Simulation summary

compound; space group; case; functional; remark; result
monoclinic HfO2; P21/c; P on O's site, charge -1, on the O site with 3 Hf at 2.04 to 2.14 Å, atom: Hf with 6 O at 2.05 to 2.35 Å and 1 P at 2.38 Å, 2.4 Å from the defect; r²SCAN ΔSCF; "such values missed their lab check, which had only other elements; the frozen core may make Hf's shifts 10 to 20% too large"; "EB(Hf 4f) − EB(Hf 4f, perfect crystal) -0.96 eV; Hf 4f initial-state CLS vs. defect-free bulk -0.59 eV; final-state contribution to the Hf 4f core-level shift relative to the perfect crystal -0.37 eV"
1L MoS2 covered by amorphous HfO2; -; "Hf atom (bonded to 6 O at 1.99 to 2.27 Å; 2.6 Å from the defect's centre; 5.1 Å into the amorphous HfO2 from the interface) at interstitial H (charge +1; 5.9 Å into the amorphous HfO2 from the interface) in a stack"; PBEsol ΔSCF on HSE06+D3(BJ) geometries; "atoms' shifts narrowly missed their lab check; one small model of the interface; the frozen core made Hf's shifts 21% too large in test molecules"; "ΔBE (Hf 4f, same atom, with defect minus without) 0.43 eV; Hf 4f initial-state shift referenced to the same atom without the defect 0.45 eV; final-state contribution to the Hf 4f core-level shift relative to the same atom without the defect -0.02 eV"
TiN(001)/HfO2(010)/TiN(001) heterostructure with HfO2 in the monoclinic phase; -; "Hf atom (bonded to 5 O at 1.99 to 2.21 Å and 1 N at 2.17 Å; bonded to the added O; 2.2 Å into the monoclinic HfO2(010) from the electrode's outer plane) at interstitial O (2.1 Å into the monoclinic HfO2(010) from the electrode's outer plane) in a stack"; r²SCAN ΔSCF; "atoms' shifts narrowly missed their lab check; one small model of the interface; the stack has a lower, rebuilt form; includes a wider rearrangement of the stack; atoms move off their sites; without the defect, a final state screened by an electron from the metal, up to 1 eV under the poorly screened one; a final state screened by an electron from the metal, up to 1 eV under the poorly screened one; the frozen core made Hf's shifts 21% too large in test molecules"; ΔBE (Hf 4f, same atom, with defect minus without) -0.69 eV
HfZrO4; Pc; vacancy of O next to a vacancy of O, polar orthorhombic phase, Hf and Zr in alternate (001) planes, charge +2, on the O site with 2 Hf at 2.04 to 2.13 Å and 1 Zr at 2.17 Å and the O site with 2 Hf at 2.12 to 2.24 Å and 2 Zr at 2.15 to 2.26 Å, atom: Hf with 6 O at 2.05 to 2.72 Å, 1.9 Å from the defect; HSE06 ΔSCF on r²SCAN geometries; "such values missed their lab check, which had only other elements; the frozen core may make Hf's shifts 10 to 20% too large"; EB(Hf 4f) − EB(Hf 4f, perfect crystal) 0.05 eV
HfO2/SiO2 on Si(001) (model 2); -; "Hf atom (bonded to 7 O at 2.02 to 2.79 Å; 4.2 Å into the amorphous HfO2 from the SiO2/HfO2 interface nearest the channel's upper face) in a stack"; HSE06 ΔSCF; "atoms' shifts narrowly missed their lab check; one small model of the interface; a final state kept from drawing electrons into an empty level; the frozen core made Hf's shifts 21% too large in test molecules"; hafnium 4f binding energy minus its average over the interior of the amorphous HfO2 layer 0.36 eV
hafnium silicate; No. 141; H interstitial next to a H interstitial, charge 0, atom: Hf with 8 O at 2.12 to 2.26 Å and 2 H at 2.22 Å, 2.2 Å from the defect; PBEsol ΔSCF on r²SCAN geometries; "such values missed their lab check, which had only other elements; the frozen core may make Hf's shifts 10 to 20% too large"; EB(Hf 4f) − EB(Hf 4f, perfect crystal) 0.14 eV
amorphous HfO2 on an amorphous Al2O3 substrate; -; "Hf atom (bonded to 6 O at 1.98 to 2.65 Å and 1 Al at 2.90 Å; 1.8 Å from the defect's centre; 0.3 Å into the amorphous HfO2 from the interface) at an O vacancy (charge 0; 0.5 Å into the amorphous Al2O3 from the interface) in a stack"; PBEsol ΔSCF on HSE06 geometries; "atoms' shifts narrowly missed their lab check; one small model of the interface; the frozen core made Hf's shifts 21% too large in test molecules"; "core-level shift (CLS) of Hf 4f from its mean binding energy inside the pristine (defect-free) amorphous HfO2 0.10 eV; initial-state component of the Hf 4f binding-energy shift, referenced to the average peak position inside the pristine a-HfO2 0.29 eV; final-state term in ΔEB(Hf 4f), taking the interior mean of the defect-free amorphous HfO2 as zero -0.19 eV"
amorphous HfO2 on amorphous In3GaZn2O8; -; "Hf atom (bonded to 6 O at 1.97 to 2.24 Å; 2.5 Å from the defect's centre; 0.6 Å into the amorphous HfO2 from the interface) at an O vacancy (charge +2; 1.6 Å into the amorphous In3GaZn2O8 from the interface) in a stack"; r²SCAN ΔSCF on HSE06 geometries; "atoms' shifts narrowly missed their lab check; one small model of the interface; includes a wider rearrangement of the stack; the frozen core made Hf's shifts 21% too large in test molecules"; core-level shift (CLS) of Hf 4f from its mean binding energy inside the pristine (defect-free) amorphous HfO2 0.58 eV
amorphous HfO2 on an amorphous InGaZn4O7 substrate; -; "Hf atom (bonded to 5 O at 1.93 to 2.25 Å; 2.4 Å from the defect's centre; 0.5 Å into the amorphous HfO2 from the interface) at an O vacancy with added 2 H (charge +4; 1.2 Å into the amorphous InGaZn4O7 from the interface) in a stack"; r²SCAN ΔSCF on HSE06 geometries; "atoms' shifts narrowly missed their lab check; one small model of the interface; includes a wider rearrangement of the stack; the passivant doesn't stay bonded at the defect; the frozen core made Hf's shifts 21% too large in test molecules"; ΔBE (Hf 4f, same atom, with defect minus without) 0.72 eV
(001)Si/HfO2 structure; -; "Hf atom (bonded to 6 O at 1.95 to 2.54 Å; 5.3 Å into the amorphous HfO2 from the interface) in a stack"; PBEsol ΔSCF on HSE06 geometries; "atoms' shifts narrowly missed their lab check; one small model of the interface; a final state kept from drawing electrons into an empty level; the frozen core made Hf's shifts 21% too large in test molecules"; "hafnium 4f binding energy minus its average over the interior of the amorphous HfO2 layer 0.28 eV; initial-state ΔBE(Hf 4f) vs. mean line in the a-HfO2 interior 0.29 eV; Hf 4f final-state shift vs. the mean BE inside the a-HfO2 layer -0.01 eV"
alpha-quartz silica; -; Hf-for-Si substitution next to a F-for-O substitution, charge -1, atom: Hf with 3 O at 1.95 to 2.00 Å and 1 F at 1.97 Å, part of the defect; HSE06 ΔSCF on r²SCAN geometries; "such values missed their lab check, which had only other elements; the frozen core may make Hf's shifts 10 to 20% too large"; Hf 4f binding energy minus that of hafnium substituting for silicon in charge state 0 -1.56 eV
HfO2/GaAs(110) stack; -; "Hf atom (bonded to 7 O at 2.06 to 2.27 Å; 5.2 Å into the amorphous HfO2 from the interface) in a stack"; r²SCAN ΔSCF on HSE06 geometries; "atoms' shifts narrowly missed their lab check; one small model of the interface; a final state kept from drawing electrons into an empty level; the frozen core made Hf's shifts 21% too large in test molecules"; hafnium 4f binding energy minus its average over the interior of the amorphous HfO2 layer 0.18 eV
o-phase Hf0.5Zr0.5O2 MIM stack with TiN(111) as both electrodes; -; "Hf atom (bonded to 5 O at 2.07 to 2.56 Å and 1 N at 2.14 Å; bonded to the added N; 2.7 Å into the orthorhombic Hf0.5Zr0.5O2 from the electrode's outer plane that the polarization points away from) at N on O's site (1.4 Å outside the electrode's outer plane that the polarization points away from) in a stack"; r²SCAN ΔSCF; "atoms' shifts narrowly missed their lab check; one small model of the interface; the stack's own moments are left out; without the defect, a final state screened by an electron from the metal, up to 1 eV under the poorly screened one; a final state screened by an electron from the metal, up to 1 eV under the poorly screened one; the frozen core made Hf's shifts 21% too large in test molecules"; ΔBE (Hf 4f, same atom, with defect minus without) -0.19 eV
Pt(111)/amorphous HfO2/Pt(111) stack; -; "Hf atom (bonded to 7 O at 2.06 to 2.76 Å; 4.0 Å into the amorphous HfO2 from the electrode's outer plane) in a stack"; LAK ΔSCF on r²SCAN geometries; "atoms' shifts narrowly missed their lab check; one small model of the interface; the stack has a lower, rebuilt form; the shift's zero is unsure by a few tenths of an eV; the frozen core made Hf's shifts 21% too large in test molecules"; ΔEB(Hf 4f) relative to the a-HfO2 average taken 3–5.5 Å from the metal electrode -0.02 eV